Calculated properties

rhombohedral ScTl₂InBr₆ in No. 146, chlorine-for-bromine substitution (site 2 of 2), 1 in 18; hybrid DFT (HSE06); theoretical largest E_g near the Fermi energy 3.482 eV; theoretical E_LUMO − E_HOMO 3.482 eV
cubic TiMoMn₄ in No. 216, neutral manganese-on-titanium antisite defect, 24-atom cell, from the pure elements; PET-OMat-S (machine-learned potential); E_form 0.70 eV
LaRu in P63/mmc; DFT (PBEsol); E_f -0.10 eV atom⁻¹
tetragonal LaSc₂Ni in No. 123, manganese-for-nickel substitution, 1 in 8; MS-PBEl; electronic DOS in a window of about ±0.4 eV centered on the Fermi energy 1.081 states/eV per atom
BaB2SnO6 in R-3, Pb substituting for Sn, 1 in 4; revTPSS; theoretical largest E_g near the Fermi energy 2.918 eV; theoretical E_LUMO − E_HOMO 2.918 eV
monoclinic SnGe₄Si in No. 6, neutral silicon-on-tin antisite defect (next to 4 Ge), 24-atom cell; BEEF-vdW; electronic DOS in a window of about ±0.4 eV centered on the Fermi energy 0.057 states/eV per atom
Cu5Al, (10-10) film, about 8 Å thick ({11-20} on the underlying hexagonal axes), with Co for the outermost Cu; DFT (PBEsol); net spin moment 0.49 Bohr magnetons per atom
tetragonal RuCo₂GeSi₂ in No. 99, (110) surface plane, 6.1 Å film; hybrid DFT (HSE06); electronic DOS in a window of about ±0.2 eV centered on the Fermi energy 0.273 states/eV per atom; spin polarization P close to the Fermi level -24.76 %; largest local magnetic moment (spin contribution) 1.390 Bohr magnetons